First-principles data

Task: estimate the PBEsol ΔSCF on r2SCAN+rVV10 geometries result for an O atom (in a molecule with no bond to the surface; bonded to C; accepting 2 H bonds from O) of intact adsorbed tBuCOOH on hydroxyl-covered (0001) face of alpha-Al2O3 bearing 15.3 bridged OH groups per square nanometre (surface concentration Γ = 0.73 nm⁻²).
Answer: binding energy Eb of the oxygen 1s level with respect to the vacuum level of the surface without adsorbates (calibrated to one measured line) 536.43 eV and O 1s binding energy shift relative to the substrate peak 2.09 eV

Task: estimate the vdW-DF2 result for CO adsorbed on bare Au(111) (coverage 0.86 per nm², intact) (remark: the same calculation in r2SCAN+rVV10 missed its lab check; the real surface's reconstruction is left out).
Answer: adsorption energy, negative when adsorption is favourable -0.15 eV

Task: estimate the HSE06 on r2SCAN geometries result for a Zn atom (bonded to 5 O; 3.96 Å from the defect) at an O vacancy (charge 0; the missing O was bonded to 4 Zn; nearest metals Zn at 1.6 Å, Zn at 1.6 Å, Zn at 1.7 Å, Zn at 2.1 Å and Ga at 3.5 Å) in amorphous In-Ga-Zn-O (In:Ga:Zn = 5:1:6) (remark: such values missed their lab check; a learned potential made the glass).
Answer: C_Q (e²qQ/h) of ⁶⁷Zn 19.2 MHz

Q: What does HSE06 give for a Si vacancy near the Si(001)/pseudomorphic Ge interface (4.8 Å into the Si from interface 1, at a site bonded to 4 Si) (remark: one site in one model)?
A: The M_tot (spin) for charge state -1 is 1 μB, the shortest Si···Si separation across the vacancy, charge state -1 is 2.75 Å and the Hirshfeld spin population of the most spin-polarized atom, Si, charge state -1 is 0.25 μB.

Q: What does HSE06 give for a Ge vacancy near the SiO2/Si0.75Ge0.25(110) interface (Si0.75Ge0.25 strained to Si) (depth in Si0.75Ge0.25 = 8.7 Å relative to interface 1, first-shell neighbours 2×Ge, 2×Si) (remark: one site in one model)?
A: The M_tot (spin) for charge state +1 is 1 μB, the shortest Ge···Ge separation across the vacancy, charge state +1 is 3.29 Å and the Hirshfeld spin population of the most spin-polarized atom, Si, charge state +1 is 0.45 μB.

Task: estimate the rev-vdW-DF2 result for the elementary step CCHCHCC* → CHCHC* + C2* on Ti5Si3(0001) with mixed Si/Ti termination (remark: this method missed its lab check; the program warned about an electronic state).
Answer: activation energy from the adsorbed reactant 1.01 eV

Q: What does vdW-DF2 give for TaCl5 on unpassivated, bare Al(111) (associative (non-dissociative) adsorption at 0.91 nm⁻²) (remark: the same calculation in r2SCAN+rVV10 missed its lab check; the slab relaxes otherwise than in r2SCAN+rVV10)?
A: The adsorption energy, negative when adsorption is favourable is -1.06 eV.

Q: What does PBEsol on r2SCAN geometries give for Al migration by the vacancy mechanism in TiSi2 (Cmcm) (on Si's site, paired with a vacancy of Si, axes a < c < b, rich limits set by the pure elements or spontaneous vacancies, ignoring other compounds) (remark: the same calculation in r2SCAN missed its lab check; diffusion in real samples may be far faster)?
A: The diffusion activation energy at the equilibrium vacancy concentration under Ti-rich conditions is 0.82 eV and the diffusion activation energy at the equilibrium vacancy concentration under Si-rich conditions is 1.83 eV.

Task: estimate the RPBE on r2SCAN geometries result for Ga replacing Ru in RuSi (Pm-3m, no. 221) (rich limits from the elemental reference phases or the onset of spontaneous vacancy formation, neglecting secondary compound phases) (remark: not checked against measurements; may not be converged with the cell's size).
Answer: heat of solution of bulk gallium at the Ru-rich limit 3.08 eV and heat of solution of bulk gallium at the Si-rich limit 2.61 eV

Task: estimate the r2SCAN result for He in an interstitial position in W (Pm-3n, no. 223) (most favorable position, He 4-fold coordinated by W).
Answer: energy quantum of the softest of the three localised helium vibrations with the host held fixed 52 meV, energy quantum of the second-highest of the three localised helium vibrations with the host held fixed 52 meV and highest vibrational mode energy ħω of He (host atoms fixed) 84 meV

Q: What does r2SCAN give for an O atom (bonded to 4 In; 3.20 Å from the defect) at an O vacancy holding two H (charge +2; as one H on metal and a hydroxyl; the missing O was bonded to 2 In and 1 Ga; nearest metals In at 2.0 Å, In at 2.1 Å, Ga at 2.8 Å, Ga at 3.0 Å and Ga at 3.4 Å) in amorphous In-Ga-Zn-O (In:Ga:Zn = 3:2:1) (remark: such values missed their lab check; a learned potential made the glass; the sign means little, as η is near 1)?
A: The ¹⁷O quadrupolar coupling constant C_Q is -1.02 MHz and the electric-field-gradient (EFG) asymmetry η is 0.99.

Task: estimate the PBEsol on r2SCAN geometries result for vacancy-mediated migration of Cr in Mo3Al (Pm-3n, no. 223) (replacing molybdenum, with a molybdenum-site vacancy as its partner).
Answer: m_Cr, lowest-energy state 0 μB